DFT results

Task: estimate the scalar-relativistic Hartree-Fock result for a free pair of neutral chromium and zinc atoms (lowest state found, E(AB) − E(A) − E(B)) (remark: not checked against measurements).
Answer: potential energy of interaction with the atoms 0.25 Å apart 7780.5 eV, potential energy of interaction with the atoms 0.3 Å apart 5036.2 eV, potential energy of interaction with the atoms 0.35 Å apart 3444.5 eV, potential energy of interaction with the atoms 0.4 Å apart 2449.0 eV, potential energy of interaction with the atoms 0.45 Å apart 1689.9 eV and potential energy of interaction with the atoms 0.5 Å apart 1186.7 eV

Q: What does scalar-relativistic Hartree-Fock give for an isolated pair of neutral V and Te atoms (lowest electronic state found, relative to the separate atoms) (remark: not checked against measurements)?
A: The potential energy of interaction with the atoms 0.7 Å apart is 635.3 eV, the potential energy of interaction with the atoms 0.8 Å apart is 401.2 eV, the potential energy of interaction with the atoms 0.9 Å apart is 266.1 eV, the potential energy of interaction with the atoms 1 Å apart is 179.7 eV, the potential energy of interaction with the atoms 1.1 Å apart is 119.7 eV and the potential energy of interaction with the atoms 1.2 Å apart is 79.34 eV.

Q: What does scalar-relativistic CCSD(T) give for an isolated pair of neutral Co and Nb atoms (lowest electronic state found, relative to the separate atoms) (remark: not checked against measurements)?
A: The potential energy of interaction with the atoms 0.7 Å apart is 531.0 eV, the potential energy of interaction with the atoms 0.8 Å apart is 292.7 eV, the potential energy of interaction with the atoms 0.9 Å apart is 167.3 eV, the potential energy of interaction with the atoms 1 Å apart is 98.02 eV, the potential energy of interaction with the atoms 1.1 Å apart is 57.26 eV and the potential energy of interaction with the atoms 1.4 Å apart is 8.605 eV.

Task: estimate the scalar-relativistic MP2 result for a free pair of neutral iron and lead atoms (lowest state found, E(AB) − E(A) − E(B)) (remark: not checked against measurements; lacks spin-orbit coupling, which matters here).
Answer: potential energy of interaction with the atoms 1.1 Å apart 124.1 eV, potential energy of interaction with the atoms 1.2 Å apart 81.43 eV, potential energy of interaction with the atoms 1.8 Å apart 5.342 eV, potential energy of interaction with the atoms 2 Å apart 1.622 eV, potential energy of interaction with the atoms 2.2 Å apart 0.043 eV and potential energy of interaction with the atoms 2.4 Å apart -0.683 eV

Q: What does scalar-relativistic r2SCAN give for a free pair of neutral silver and cadmium atoms (lowest state found, E(AB) − E(A) − E(B)) (remark: not checked against measurements)?
A: The potential energy of interaction with the atoms 0.35 Å apart is 8727.4 eV, the potential energy of interaction with the atoms 0.4 Å apart is 6008.5 eV, the potential energy of interaction with the atoms 0.45 Å apart is 4331.5 eV, the potential energy of interaction with the atoms 0.5 Å apart is 3219.9 eV, the potential energy of interaction with the atoms 0.6 Å apart is 1838.5 eV and the potential energy of interaction with the atoms 0.7 Å apart is 1050.3 eV.

Task: estimate the scalar-relativistic r2SCAN result for a free pair of neutral technetium and cadmium atoms (lowest state found, E(AB) − E(A) − E(B)) (remark: not checked against measurements).
Answer: potential energy of interaction with the atoms 0.8 Å apart 577.2 eV, potential energy of interaction with the atoms 0.9 Å apart 348.3 eV and potential energy of interaction with the atoms 1 Å apart 218.8 eV

Task: estimate the scalar-relativistic PBE0 result for an isolated pair of neutral Ne and Ge atoms (lowest electronic state found, relative to the separate atoms) (remark: not checked against measurements).
Answer: potential energy of interaction with the atoms 1 Å apart 49.19 eV, potential energy of interaction with the atoms 1.1 Å apart 29.93 eV, potential energy of interaction with the atoms 1.2 Å apart 18.58 eV, potential energy of interaction with the atoms 1.3 Å apart 11.78 eV, potential energy of interaction with the atoms 1.4 Å apart 7.629 eV and potential energy of interaction with the atoms 1.5 Å apart 5.031 eV

Q: What does scalar-relativistic CCSD(T) give for an isolated pair of neutral Fe and Bi atoms (lowest electronic state found, relative to the separate atoms) (remark: not checked against measurements; lacks spin-orbit coupling, which matters here; less sure, as one determinant describes the pair poorly)?
A: The potential energy of interaction with the atoms 1.5 Å apart is 23.88 eV.